First-principles data

| Crystal | Symmetry | System | Method | Remark | Result |
|---|---|---|---|---|---|
| an extra Ir atom in amorphous silicon oxycarbide with 9% C and no H | - | charge -1, Fermi level at mid-gap, mean over cells' lowest sites | r²SCAN | not checked against measurements; the glass is a bond-switching model; the glass settled further in some cells | solution energy (against bulk Ir) 3.82 eV; solution energy (against a free Ir atom) -3.28 eV |
| initially bare Si0.5Ge0.5(100), with buckled dimers (p(2×2)), after adsorbing 6.5 H per nm² | - | removal of one surface atom as GeH4(g), 1.23 nm² cell | RPBE//r2SCAN+rVV10 | not checked against measurements; an upper bound; one random arrangement of the alloy | removal energy (at the easiest site found, with any ligands taken from the surface) 3.92 eV |
| clean Re(0001) | - | ordered monolayer of the thiol C18H38S (R-SH → RS* + ½ H2, R = octadecyl), 2-molecule cell, 4.36 molecules/nm² | BEEF-vdW on rev-vdW-DF2 geometries | this kind of calculation missed its lab check; such changes were mostly too negative | change in work function on coating -1.70 eV |
| Pd at the coincidence interface of Cu(111) with C-terminated 3C-SiC(-1-1-1) | - | most stable site, one solute atom per 0.72 nm², matched at 13:9 surface cells, rotated by 13.9°, SiC strained by -1.4% and -1.4% | r²SCAN | an idealized interface, with no sites tried inside the SiC | shortest Pd-Cu distance from the solute 2.53 Å; Bader charge of the Pd solute -0.44 e; Hirshfeld magnetic moment of the Pd solute 0.00 μB; Voronoi volume of the Pd solute 11.9 Å³ |
| five-coordinate site of GaF₃(01-12) | - | ligand transfer F* + Ga(NMe2)3 → NMe2* + GaF(NMe2)2, which hands NMe2 to a top Ga atom (originally bonded to 5 F), 2.01 nm² supercell | RPBE//r2SCAN+rVV10 | not checked against measurements; other bonds change too | reaction energy (from the separated reactants to the separated products) -0.02 eV; desorption energy of the gaseous product 0.10 eV |
| aluminum nitride | F-43m, no. 216 | (111)[-1-12] shear loading, all other σij = 0 | r²SCAN | past the first instability in r2SCAN | distance between the Al-N neighbours that the load stretches most (at 21% shear strain) 1.928 Å; distance between the Al-N neighbours that the load stretches most (at 24.5% shear strain) 1.944 Å; distance between the Al-N neighbours that the load stretches most (at 28% shear strain) 1.964 Å; distance between the Al-N neighbours that the load stretches most (at 31.5% shear strain) 1.985 Å; distance between the Al-N neighbours that the load stretches most (at 35% shear strain) 2.008 Å; distance between the Al-N neighbours that the load stretches most (at 38.5% shear strain) 2.032 Å |
| OH-terminated α-cristobalite SiO₂(101) bearing 4.9 single Si–OH groups per square nanometer | - | adsorbed product of the step O-Co(C5H5)* + H2O2 → O-Co(OOH)* + CpH (earlier: CoCp2 binds at O-H and loses Cp as CpH), coverage = 0.61/nm2 | r2SCAN on r2SCAN+rVV10 geometries | the product may have lower forms | shift of the vacuum level by the adsorbate (relative to the adsorbate-free surface) 0.15 eV |
| O-deficient, Be-doped monoclinic HfO₂ (P21/c), 3.12% of cation sites holding Be and 1.56% of O sites empty for charge neutrality | - | -2% biaxial strain relative to the polar phase's (111) plane, lowest-energy orientation for this phase, one Hf₃₁BeO₆₃ SQS cell | GGA-PBEsol | not checked against measurements; the monoclinic phase is strongly distorted | energy relative to the polar Pca21 film -18.1 meV per formula unit |
| In-Ga-Zn oxide (amorphous, 1:1:2 metal atomic ratio) | - | O atom (bonded to 2 In and 2 Zn; 2.72 Å from the defect) at an O vacancy (charge 0; the missing O was bonded to 2 In and 1 Ga; nearest metals Ga at 1.5 Å, In at 1.7 Å, In at 2.2 Å, Ga at 3.3 Å and Ga at 3.5 Å) | HSE06 on r2SCAN geometries | such values missed their lab check; a learned potential made the glass | quadrupole coupling C_Q of ¹⁷O -3.97 MHz |
| carbon(310) surface | Fd-3m, no. 227 | 18.0 Å slab, relaxed in the 1×1 cell, a cut that shares one atomic plane's atoms between the two sides | r²SCAN | may be a surface state | depth of the highest filled level below the vacuum level 5.44 eV |
| monoclinic hafnia | - | defect pair of a Nb substitutional on Hf and a F substitutional on O, charge -1, spin 1/2, on the O site with 3 Hf at a mean 2.08 Å, about C1 symmetry, nucleus: F with 2 Hf at 2.09 to 2.22 Å and 1 Nb at 2.24 Å, part of the defect, 2.24 Å from the atom with the most spin | HSE | this charge is never the stable one; in a test radical the isotropic part was over 25% off the all-electron value | principal ¹⁹F hyperfine value (smallest in size) -14.1 MHz; principal ¹⁹F hyperfine value (middle in size) -32.7 MHz; principal ¹⁹F hyperfine value (largest in size) -53.8 MHz; core-polarization part of the isotropic ¹⁹F hyperfine coupling -3.38 MHz |
| gas-phase ligand-exchange reaction WO(CH₃)₃Cl + Al(CH₃)₃ → WO(CH₃)₄ + Al(CH₃)₂Cl | - | - | transition-state theory with Eckart tunneling on r2SCAN-D4//ωB97X-D3(BJ) | not checked against measurements; overstated, as the saddle lies below the reactants | log10 of the rate constant in cm³ molecule⁻¹ s⁻¹ (100 °C, high-pressure limit) -11.7; log10 of the rate constant in cm³ molecule⁻¹ s⁻¹ (200 °C, high-pressure limit) -12.7; log10 of the rate constant in cm³ molecule⁻¹ s⁻¹ (300 °C, high-pressure limit) -13.3; log10 of the rate constant in cm³ molecule⁻¹ s⁻¹ (400 °C, high-pressure limit) -13.7 |
| the aqueous cleavage of the Si-N bond of SiF3-NHSiF3 (a cluster model of silicon nitride) by HF with H3O⁺ | - | 3 further explicit waters, etchant at 1 mol/L, its parts already together, associative path | LC-ωPBE-D3(BJ)/SMD//B3LYP-D4 | this method missed its lab check; rough, as its top isn't a saddle; ωB97M-V's Si-N barriers are far below those from measured etch rates | Gibbs energy barrier at 25 °C (largest rise from the reactants or any minimum reached first) 33.3 kJ/mol; log10 of the Eyring rate per bond in s⁻¹ (25 °C, 1 mol/L of preassociated etchant) 7.0 |
| In-Ga-Zn oxide (amorphous, 1:4:1 metal atomic ratio) | - | O atom (bonded to 1 In and 2 Ga; 3.98 Å from the defect) at an O vacancy holding one H (charge -1; as H on metal; the missing O was bonded to 1 In and 3 Ga; nearest metals Ga at 1.8 Å, Ga at 2.0 Å, In at 2.5 Å, Ga at 2.5 Å and Ga at 3.1 Å) | LAK on r2SCAN geometries | such values missed their lab check; a learned potential made the glass; metals trap two of the electrons, and in HSE06 such forms are almost never as stable as charge +1 | quadrupole coupling C_Q of ¹⁷O 4.61 MHz |
| β-Si₃N₄(0001) with OH and NH coverages of 6.0 and 6.0 nm⁻² | - | band of the rock of CH3 bonded to N (mixed with the antisymmetric deformation of CH3 bonded to N; the highest in wavenumber of 3 such; 3 modes per cell) at the reacting site after the step O-H* + Hf(NMe2)4 → O-Hf(NMe2)3* + HNMe2, 1.5 nm² surface cell | GGA-PBEsol | such values missed their lab check in r2SCAN+rVV10; the product may have lower forms | harmonic wavenumber (intensity-weighted mean) 1241 cm-1 |
| non-crystalline MgAl₂O₄ | - | one triplet O2 molecule, single-cell bottleneck, center-to-nearest-atom distance 1.05 Å in the pristine glass, closest approach 2.02 Å between O and Al, evaluated at the transition state | r2SCAN+rVV10 | a learned potential made the glass; bonds of the glass change; the search can miss sites where the gas takes an electron or reacts; for the intact gas, which may also react with the glass; what the saddle joins is unconfirmed; the gas is partly an ion, which semilocal DFT favours; some of the gas's spin passes to the glass; another electronic state may be lower; a lower path may be missing; the top is approximate, as no saddle converged | Bader charge of the molecule -0.79 e; share of the free molecule's spin that stays on it 0.61; bond length in the molecule 1.328 Å; largest displacement of an atom of the glass 1.28 Å; strain energy of the glass 2.89 eV |
| amorphous In-Ga oxide (In:Ga = 1:5) | - | H atom (of a hydroxyl; nearest O at 0.989 and 1.79 Å; its O has Ga at 1.86 Å (which has 4 O), In at 2.32 Å (4 O)) at interstitial H (charge -1; as a hydroxyl; nearest metals Ga at 2.4 Å, In at 2.6 Å, Ga at 2.7 Å, Ga at 2.9 Å and Ga at 2.9 Å) | r²SCAN | such values missed their lab check, which had only other elements; a learned potential made the glass; metals trap two of the electrons, and in HSE06 such forms are almost never as stable as charge +1 | quadrupole coupling C_Q of ²H 0.220 MHz; field-gradient asymmetry η 0.12 |
| amorphous InGaZnO₄ (a-InGaZnO₄) | - | In atom (with a share of the trapped electrons; neighbours O at 2.10, 2.12, 2.18 and 2.34 Å; nearest metal In at 2.93 Å; 1.58 Å from the defect) at an O vacancy with one H 4.2 Å away (charge -1; as H on metal; the missing O was bonded to 2 In, 1 Ga and 1 Zn; the metals nearest to the vacant site are In at 1.6 Å, In at 2.0 Å, Zn at 2.2 Å, Ga at 3.3 Å and Ga at 3.4 Å) | HSE06 ΔSCF on r2SCAN geometries | not checked against measurements; a learned potential made the glass; metals trap two of the electrons, and in HSE06 such forms are almost never as stable as charge +1; without the cell's charged background, about 0.2 eV higher per unit of positive charge | core-level In 3d binding-energy shift (relative to its element's mean in the defect-free film) -0.50 eV |
| wurtzite ZnO | P63mc | N on O's site next to interstitial Li, charge +1, spin 1/2, about Cs symmetry, nucleus: Zn with 3 O at 1.97 to 2.00 Å and 1 N at 1.98 Å, 1.98 Å from the atom with the most spin | r2SCAN on HSE06 geometries | - | quadrupole coupling eQVzz/h of ⁶⁷Zn 10.7 MHz; net spin on the atom (in its Voronoi cell) 0.032 electrons |
| scission of surface-bound Ir(CH₂CHCH₂)(CO) into surface-bound Ir(CH₂CHCH₂) and CO on Ir(100) | - | - | harmonic transition-state theory on rev-vdW-DF2 | this method missed its lab check on barriers | log10 of the forward rate constant in s⁻¹ (200 °C) 9.6; log10 of the forward rate constant in s⁻¹ (300 °C) 10.3; log10 of the forward rate constant in s⁻¹ (400 °C) 10.8; log10 of the backward rate constant in s⁻¹ (300 °C, per site at unit coverages) 9.5 |
| amorphous In-Ga-Zn oxide (In:Ga:Zn = 3:2:1) | - | O atom (neighbours Ga at 1.97 Å (which has 4 O), Zn at 1.99 Å (4 O), In at 2.18 Å (5 O), In at 2.22 Å (6 O); 2.63 Å from the defect) at an O vacancy holding one H (charge +1; as H on metal; the missing O was bonded to 1 In, 1 Ga and 1 Zn; nearest metals Ga at 1.7 Å, In at 2.0 Å, Zn at 3.2 Å, Ga at 3.2 Å and In at 3.7 Å) | LAK on r2SCAN geometries | such values missed their lab check; a learned potential made the glass; includes a lasting rearrangement of the glass | quadrupole coupling C_Q of ¹⁷O 1.82 MHz; field-gradient asymmetry η 0.61 |
| the reaction Si3H8* → SiH3SiH2SiH2* + H* on Si-terminated NbSi2(10-12) precovered with 6.5 Br per nm² | - | 1.53 nm² cell | harmonic transition-state theory on r2SCAN+rVV10//rev-vdW-DF2 | the same calculation in rev-vdW-DF2 missed its lab check on clean surfaces' barriers; the surface itself rearranges; an adsorbed state may be short-lived; the layer rearranges into a higher form than its reference, and a lower one may exist; the barrier may be far too high, as the top wasn't joined to the reactant; getting through the layer probably has a higher barrier; no saddle, as the path falls straight to the products | log10 of the forward rate constant in s⁻¹ (200 °C) 6.6; log10 of the forward rate constant in s⁻¹ (300 °C) 7.4; log10 of the forward rate constant in s⁻¹ (400 °C) 7.9; log10 of the backward rate constant in s⁻¹ (300 °C, per site at unit coverages) 7.0 |
| gallium(III) arsenide | - | Ta substitutional on Ga, 0 charge state, spin-1, nearly tetrahedral (Td) | HSE | - | net spin on all the As atoms 0.21 electrons; net spin on all the Ga atoms 0.28 electrons; net spin on all the Ta atoms 1.51 electrons |
| elementary step *SiCl₂F → *SiClF + *Cl on the Si/Ti-terminated (131) facet of TiSi₂ (C54 structure, a < b < c) | - | - | rev-vdW-DF2 | - | Si-Cl distance in the transition state (breaking bond) 2.80 Å; magnitude of the transition state's imaginary frequency (rigid slab) 110 cm-1; net Bader charge on the adsorbate in the transition state -0.90 e; zero-point correction to the forward barrier -0.01 eV |